Simulation summary

[r²SCAN] LaFe3IrSb12 (R-3), temperature: 300: lattice thermal conductivity along c at 300 K by the Boltzmann equation in r2SCAN = 3.36 W/(m K)
[Boltzmann equation in the hybrid HSE06] CaNb2O6 (Pbcn): share of the lattice thermal conductivity that is tunnelling between modes at 300 K by the Boltzmann equation in HSE06 = 15.31 %, ratio of the best direction's lattice thermal conductivity to the worst's at 300 K by the Boltzmann equation in HSE06 = 1.95, lattice thermal conductivity in its worst direction at 300 K by the Boltzmann equation in HSE06 = 2.86 W/(m K), mean width of the phonons, as a share of their frequency, in HSE06 at 300 K = 2.1 %, mean lattice thermal conductivity at 300 K by the Boltzmann equation in HSE06 = 3.79 W/(m K)
[r²SCAN] tetragonal TlInSe2 (I4/mcm), (100) surface: surface energy = 0.20 J/m2
[r²SCAN] Ge2Te3 (R-3m): bulk modulus = 24 GPa
[r2SCAN+U] TiV2O6 (Pnnm): volume = 10.1 Å³/atom
[r²SCAN] NaSrAlTiO5 (C2), (1-10) surface: surface energy = 1.13 J/m2
[strained cells' stresses (r2SCAN+rVV10)] TlYTe2 (R-3m), temperature: 600, bands: hse06, carriers: holes, doping: 19: longitudinal modulus, as AMSET was given it = 65 GPa
[r2SCAN+rVV10] Li5MgVNiAs4 (I222): net moment = 0.00 μB/atom